Q: What does harmonic transition-state theory on rev-vdW-DF2 give for the reaction IrCl* → Ir* + Cl* on Ir(111) precovered with 5.8 I per nm² (1.03 nm² cell) (remark: this method missed its lab check on clean surfaces' barriers)?
A: The log10 kf(200 °C) in s⁻¹ is 7.5, the log10 kf(300 °C) in s⁻¹ is 8.4, the log10 kf(400 °C) in s⁻¹ is 9.0 and the log10 of the reverse rate constant in s⁻¹ at 300 °C, per site at unit coverages is 6.0.

Task: estimate the HSE06 on r2SCAN+rVV10 geometries result for polar orthorhombic (Pca21) ZrO2 with Ti on 6.25% of the cation sites ((001) film at +1% biaxial strain, one quasi-random Zr30Ti2O64 cell) (remark: not checked against measurements).
Answer: computed Eg (counting any defect levels) 4.7 eV

Q: What does LAK on r2SCAN geometries give for an O atom (bonded to 4 In; 3.67 Å from the defect) at an O vacancy (charge +2; the missing O was bonded to 3 In and 1 Ga; nearest metals In at 2.2 Å, Ga at 2.3 Å, In at 2.3 Å, In at 2.8 Å and Ga at 3.1 Å) in amorphous In-Ga oxide (In:Ga = 3:1) (remark: such values missed their lab check; a learned potential made the glass)?
A: The ¹⁷O quadrupolar coupling constant C_Q is 2.01 MHz.

Q: What does r2SCAN ΔSCF on r2SCAN+rVV10 geometries give for a Si atom (in C3H9Si; bonded to 3 C, and to 3 Mo of the surface) of reacted SiMe3Cl (split into C3H9Si (on Mo) and Cl (on Mo)) on bare Mo(110) (coverage 0.89 per nm²) (remark: its lab check passed, but had no case like this; other products may be lower)?
A: The Si 2p3/2 core-level binding energy (CLBE, Fermi-level reference, aligned to one measured peak) is 99.81 eV.

Task: estimate the DD-PBE0 on HSE06 geometries result for the N_O defect in low quartz (SiO2) (charge 0, spin 1/2, about C1 symmetry, nucleus: O with 2 Si at 1.61 to 1.62 Å, 2.74 Å from the atom with the most spin).
Answer: Fermi contact hyperfine coupling a_iso of ¹⁷O -0.15 MHz, ¹⁷O dipolar hyperfine coupling T (A∥ = a_iso + 2T) -1.51 MHz, quadrupolar coupling constant χ of oxygen-17 -5.37 MHz and Voronoi atomic spin population ρ 0.006 electrons

Task: estimate the RPBE result for off-center F on Co's site in CoSi2 (space group No. 225) (remark: not checked against measurements).
Answer: ΔEf relative to the most stable F site (Co-rich limit set by E_f = 0 for a native defect) 0.00 eV, ΔEf relative to the most stable F site (Si-rich limit set by E_f = 0 for a native defect) 0.00 eV and E_f − E_f,min for F sites at mid-range chemical potentials 0.00 eV

Task: estimate the HSE06 result for the Ga_Si–C_i complex in diamond cubic Si (space group No. 227) (charge 0, spin 1/2, about C2v symmetry, nucleus: C with 2 Si at 1.82 Å and 1 Ga at 1.92 Å, part of the defect and with the most spin).
Answer: isotropic HFCC for ¹³C 64.3 MHz, ¹³C anisotropic hyperfine parameter b (A∥ = a + 2b) 53.3 MHz, Voronoi atomic spin population ρ 0.620 electrons, spin-up minus spin-down s occupation in the atom's PAW sphere 0.019 electrons and p-orbital spin population in the atom's PAW sphere 0.306 electrons

Task: estimate the r2SCAN+rVV10 result for polar orthorhombic (Pca21) ZrO2 with Sc on 3.12% of the cation sites and F on 1.56% of the anion sites (stress-free, one quasi-random Zr31ScO63F cell, single domain, axis 1 the long one and 3 along the polarization as counted from fluorite) (remark: not checked against measurements).
Answer: second-order elastic constant C44 87 GPa, second-order elastic constant C55 89 GPa and second-order elastic constant C66 125 GPa

Q: What does RPBE on rescaled rev-vdW-DF2 geometries give for outward diffusion of H at the Si-terminated Mo3Si(110) surface (1.5 H atoms/nm², from its most stable site up to 2.15 Å deep to that on the surface) (remark: not checked against measurements)?
A: The energy barrier for the entire pathway, neglecting zero-point vibrational energy is 0.13 eV.

Q: What does optB88-vdW//rev-vdW-DF2 give for CHCHCCH adsorbed on Ru(10-15) (remark: the same calculation in rev-vdW-DF2 missed its lab check)?
A: The energy of formation from CH4(g) and H2(g) is 3.35 eV.

Task: estimate the scalar-relativistic Hartree-Fock result for the Co–Tl pair (neutral atoms, isolated) (lowest electronic state found, head-on collision, by centre-of-mass energy) (remark: not checked against measurements; lacks spin-orbit coupling, which matters here).
Answer: r_min at 1 eV 2.348 angstrom, r_min at 3 eV 2.079 angstrom, r_min at 10 eV 1.751 angstrom, r_min at 30 eV 1.460 angstrom and r_min at 100 eV 1.155 angstrom

Q: What does LC-ωPBE-D3(BJ)/SMD//B3LYP-D4 give for the Si–Cl bond-breaking reaction in the aqueous acid hydrolysis of SiH3-Cl by H3O⁺ (3 further explicit waters, etchant at 1 mol/L, associative path) (remark: this method missed its lab check; probably too high, as the hydronium must stay beside the bond)?
A: The maximum Gibbs energy rise from the reactants or any minimum to a later transition state at 25 °C is 66.7 kJ mol⁻¹ and the base-10 logarithm of the per-bond Eyring rate in s⁻¹ at 25 °C and an etchant concentration of 1 mol L⁻¹ is 1.1.

Task: estimate the PBE0-D3(BJ)//ωB97X-D3(BJ) result for the gas-phase dissociative electron attachment e⁻ + TaO(OMe) → TaO⁻ + OCH3 (remark: not checked against measurements).
Answer: thermochemical threshold Eth(0 K) 3.62 eV

Task: estimate the LAK on r2SCAN geometries result for a Zn atom (neighbours O at 1.92, 2.03 and 2.06 Å; H at 1.66 Å; nearest metal Ga at 2.94 Å; 1.66 Å from the defect) at an O vacancy holding one H (charge +1; as H on metal; the missing O was bonded to 1 Ga and 2 Zn; nearest metals Ga at 1.7 Å, Zn at 2.0 Å, Ga at 3.0 Å, Zn at 3.1 Å and Ga at 3.7 Å) in reduced-density amorphous InGaZnO4 (ρ = 5.53 g cm⁻³) (remark: such values missed their lab check; a learned potential made the glass).
Answer: ⁶⁷Zn NQCC (C_Q) -19.6 MHz and electric-field-gradient (EFG) asymmetry η 0.50

Task: estimate the rev-vdW-DF2 result for *CH3OH → *CH3O + *H on NbSi2(10-12) (Si-terminated) (remark: this method missed its lab check).
Answer: activation energy from the adsorbed reactant 0.38 eV and transition-state energy referenced to the vapour-phase reactant -0.23 eV

Q: What does CCSD(T)//ωB97X-D3(BJ) give for the I-loss channel forming CFBr2⁻ in DEA to gaseous CFBr2I (remark: not checked against measurements)?
A: The thermochemical threshold Eth(0 K) is -0.53 eV.